DFT results

- Ca4Ga7AlO16 (space group Pm): DFT-r2SCAN theoretical bandgap 4.26 eV